DFT results

## Hf2ZrS2Se4 (space group P3m1)
rVV10 results
volume: 25 Å³ per atom

## Zr2Pd4ZnAl (space group No. 164)
PET-OMat-S (machine-learned potential) results
bulk modulus: 139 GPa

## Ca2LaN2 (space group No. 166)
HSE06+D3(BJ) results
calculated band gap: 0.0 eV

## In2N (space group R-3m), on the lattice of Sc2N
r2SCAN+rVV10 results
calculated band gap: 0.0 eV

## Be4IrAl (space group No. 216)
PBEsol results
formation energy: -0.6 eV per atom

## BaSr3S4 (space group P4/mmm)
PET-OMat-S (machine-learned potential) results
formation energy: -2.1 eV per atom

## Rb5Na3S4 (space group Pm)
r²SCAN results
formation energy: -1.2 eV per atom

## Sc9Ni2Pd (space group No. 71)
HSE06 results
formation energy: -0.3 eV per atom

## Sr2SnO2SeS (space group Cm)
r²SCAN results
lattice constant a: 12.17 Å
lattice constant b: 3.891 Å
lattice constant c: 7.172 Å
density: 4.991 g/cm³
mean distance to the nearest neighbour: 2.320 Å
β of the conventional cell: 121.1 °

## Ta2Nb2Pt (space group No. 8)
SG4 results
formation energy: -0.2 eV per atom

## Au4Si (space group I-42m), -1.5% uniaxial strain along [110]
r2SCAN+D3(BJ) results
density of states within about 0.2 eV of the Fermi level: 0.109 states/eV per atom
energy relative to the unstrained cell: 0.260 meV/atom
uniaxial stress, positive in tension: -0.513 GPa

## LaNi3Cu2 (space group P6/mmm), -2.4% biaxial strain in the (0001) plane
LDA results
density of states within about 0.2 eV of the Fermi level: 0.566 states/eV per atom

## Ti2Ru3Bi2 (space group No. 160), at the lattice parameters of Ti2Ru3Sb2
LDA results
calculated band gap: 0.2 eV

## HfPtGa (space group No. 187)
mBEEF results
volume: 16 Å³ per atom

## BeZnS2 (space group No. 26)
r²SCAN results
hole mass (harmonic mean over directions): 0.605 m_e
energy relative to the P-4m2 structure: -6.28 meV/atom

## Ti6Ga2C (space group No. 123), -1% strain applied along the [001] axis
r²SCAN results
density of states within about 0.2 eV of the Fermi level: 0.951 states/eV per atom
energy relative to the unstrained cell: 0.735 meV/atom
uniaxial stress, positive in tension: -1.534 GPa

## Ba2Zn4AlGaCd2 (space group No. 38)
PET-MAD-S 1.6 (machine-learned potential) results
lowest optical phonon at the zone centre (negative if imaginary): 39.15 cm⁻¹

## CsCuClBr (space group No. 63)
PBEsol results
formation energy: -1.2 eV per atom

## RuCoNiAl3 (space group No. 99)
PBEsol results
remark: without LO-TO splitting
highest zone-center phonon frequency: 391 cm⁻¹

## Rb4AuBr3 (space group Cmmm)
r²SCAN results
volume: 42 Å³ per atom

## Rb3ClBr2 (space group Immm)
HSE06 results
calculated band gap: 5.5 eV

## Ti3ZnIn2 (space group P4/mmm)
BEEF-vdW results
volume: 18 Å³ per atom

## Hf3Pt2Au (space group P4/mmm)
PET-OMat-S (machine-learned potential) results
formation energy: -0.8 eV per atom

## B3 beryllium selenide, under +3.38% shear between [001] and [110]
DSH results
calculated band gap: 3.8 eV
measured: unstrained BeSe (F-43m): band gap 4.0 eV